DFT results

α-cristobalite SiO2(101) surface with a single-silanol density of 4.9 nm⁻², reaction Sn-O-H* + Hf(NMe2)4 → Sn-O-Hf(NMe2)3* + HNMe2 (next cycle's ligand exchange; following O-H* + SnCl4 → O-SnCl3* + HCl and then O-SnCl3* + H2O → O-SnCl2(OH)* + HCl and then O-SnCl2(OH)* + H2O → O-SnCl(OH)2* + HCl and then O-SnCl(OH)2* + H2O → O-Sn(OH)3* + HCl; the grafted Sn is bonded to one O and one OH of the surface), lateral cell area of 1.63 nm² / rev-vdW-DF2//r²SCAN+rVV10 (remark: r2SCAN+rVV10 missed its lab check on barriers; a lower path may exist; other bonds change too) / forward reaction barrier from the adsorbed state 0.28 eV / transition state energy with respect to the isolated reactants -1.95 eV / reverse activation barrier measured from the adsorbed final state 0.92 eV / effective energy barrier including the desorption step (largest climb from any state to any later state) 1.48 eV
initially bare a-InGaZnO4 with 7.7 HF adsorbed per nm², removal of one surface atom as InF3(g), A = 1.16 nm² per surface cell / RPBE//r²SCAN+rVV10 (remark: not checked against measurements; a rebuilt layer, which a real surface needn't reach; an upper bound; one patch of a glass that a learned potential made) / energy of removal at the most favourable site found, using surface ligands where any are needed 2.40 eV